Computed values

When the Mg_Hf–W_Hf pair in monoclinic HfO2 (charge +1, spin 1/2, about C1 symmetry, nucleus: O with 1 Mg at 2.16 Å and 2 Hf at 2.17 to 2.24 Å, with the most spin) is calculated with r2SCAN on HSE06 geometries (remark: this charge is never the stable one), the quadrupole coupling eQVzz/h of ¹⁷O is -13.7 MHz and the net spin on the atom (in its Voronoi cell) is 0.795 electrons.
When the Zn_Al–Zn_Al pair in corundum (Al2O3) (charge +1, spin 3/2, about C1 symmetry, nucleus: O with 3 Al at 1.89 to 1.98 Å and 1 Zn at 2.09 Å, 2.57 Å from the atom with the most spin) is calculated with r2SCAN on HSE06 geometries (remark: the ground state is unsure), the quadrupole coupling eQVzz/h of ¹⁷O is -4.35 MHz and the net spin on the atom (in its Voronoi cell) is 0.261 electrons.
When the Ge_Y–O_i pair in cubic Y2O3 (charge 0, spin 1/2, on the Y site with 6 O at a mean 2.28 Å, about C1 symmetry, nucleus: O with 4 Y at 2.23 to 2.42 Å and 1 O at 2.53 Å, 2.53 Å from the atom with the most spin) is calculated with r2SCAN on HSE06 geometries (remark: this charge is never the stable one), the quadrupole coupling eQVzz/h of ¹⁷O is -1.05 MHz and the net spin on the atom (in its Voronoi cell) is 0.065 electrons.
When the C_O–Fe_Ga pair in monoclinic Ga2O3 (charge +3, spin 2, on the Ga site with 6 O at a mean 2.00 Å and the O site with 3 Ga at a mean 1.87 Å, about Cs symmetry, nucleus: O with 1 C at 1.29 Å and 1 Ga at 1.96 Å, 2.71 Å from the atom with the most spin, mean of 2 alike) is calculated with DD-PBE0 on HSE06 geometries (remark: the sign means little, as η is near 1), the quadrupole coupling eQVzz/h of ¹⁷O is -7.78 MHz.
We ran r2SCAN on HSE06 geometries on Sc_Hf in ZrHfO4 (Pc) (polar orthorhombic phase, Hf and Zr in alternate (001) planes, charge +1, spin 1, about C1 symmetry, nucleus: O with 2 Zr at 2.06 to 2.14 Å and 1 Hf at 2.15 Å, 2.68 Å from the atom with the most spin) (remark: a lower, rearranged state exists) and found that its quadrupole coupling eQVzz/h of ¹⁷O is 0.78 MHz and its net spin on the atom (in its Voronoi cell) is 0.061 electrons.
We ran r2SCAN on HSE06 geometries on C on Si's site next to Hf on Si's site in alpha-quartz SiO2 (P3221) (charge +1, spin 1/2, about C1 symmetry, nucleus: O with 2 Si at 1.60 to 1.62 Å, 2.52 Å from the atom with the most spin) and found that its quadrupole coupling eQVzz/h of ¹⁷O is -4.52 MHz and its net spin on the atom (in its Voronoi cell) is 0.081 electrons.
When the N_O–Si_Hf pair in zircon-type HfSiO4 (charge 0, spin 1/2, about Cs symmetry, nucleus: O with 1 Si at 1.63 Å and 2 Hf at 2.11 to 2.27 Å, 2.92 Å from the atom with the most spin, mean of 2 alike) is calculated with DD-PBE0 on HSE06 geometries (remark: the sign means little, as η is near 1), the quadrupole coupling eQVzz/h of ¹⁷O is -2.85 MHz.
We ran DD-PBE0 on HSE06 geometries on Ni_Zn in wurtzite ZnO (P63mc) (charge 0, spin 1, about Cs symmetry, nucleus: O with 3 Zn at 1.96 to 1.97 Å and 1 Ni at 1.99 Å, 1.99 Å from the atom with the most spin) and found that its quadrupole coupling eQVzz/h of ¹⁷O is 1.19 MHz and its net spin on the atom (in its Voronoi cell) is 0.033 electrons.
When Va_Zr in zircon-type ZrSiO4 (charge -1, spin 1/2, about C1 symmetry, nucleus: O with 1 Si at 1.61 Å and 2 Zr at 2.14 to 2.29 Å, 2.75 Å from the atom with the most spin) is calculated with r2SCAN on HSE06 geometries (remark: this charge is never the stable one; the state is in doubt), the quadrupole coupling eQVzz/h of ¹⁷O is -2.51 MHz and the net spin on the atom (in its Voronoi cell) is 0.029 electrons.
We ran r2SCAN on HSE06 geometries on Tc_Mg in periclase (MgO) (charge +1, spin 1, about D4h symmetry, nucleus: O with 6 Mg at 2.07 to 2.12 Å, 4.69 Å from the atom with the most spin, mean of 16 alike) and found that its quadrupole coupling eQVzz/h of ¹⁷O is -0.10 MHz and its net spin on the atom (in its Voronoi cell) is 0.001 electrons.
We ran r2SCAN on HSE06 geometries on Au_Zr in monoclinic ZrO2 (charge -2, spin 1/2, about C1 symmetry, nucleus: O with 2 Zr at 2.00 to 2.09 Å and 1 Au at 2.08 Å, 2.08 Å from the atom with the most spin) and found that its quadrupole coupling eQVzz/h of ¹⁷O is -3.70 MHz and its net spin on the atom (in its Voronoi cell) is 0.114 electrons.
When the Va_O–Va_O pair in rutile GeO2 (P42/mnm) (charge +1, spin 1/2, about C2h symmetry, nucleus: O with 3 Ge at 1.85 to 1.95 Å, 3.14 Å from the atom with the most spin, mean of 4 alike) is calculated with r2SCAN on HSE06 geometries, the quadrupole coupling eQVzz/h of ¹⁷O is 7.16 MHz and the net spin on the atom (in its Voronoi cell) is 0.017 electrons.
We ran r2SCAN on HSE06 geometries on Co_Ti in anatase (TiO2) (charge -2, spin 3/2, about C2 symmetry, nucleus: O with 2 Ti at 1.83 to 1.91 Å and 1 Co at 2.03 Å, 2.03 Å from the atom with the most spin, mean of 2 alike) and found that its quadrupole coupling eQVzz/h of ¹⁷O is -1.03 MHz and its net spin on the atom (in its Voronoi cell) is 0.036 electrons.
We ran r2SCAN on HSE06 geometries on the Sc_Si–O_i pair in 4H-SiC (P63mc) (4H polytype, charge +1, spin 1, on the quasi-cubic site of Si, about C1 symmetry, nucleus: O with 1 C at 1.37 Å, 1 Si at 1.68 Å and 1 Sc at 2.03 Å, part of the defect, 1.37 Å from the atom with the most spin) (remark: the ground state is unsure) and found that its quadrupole coupling eQVzz/h of ¹⁷O is 8.44 MHz and its net spin on the atom (in its Voronoi cell) is 0.090 electrons.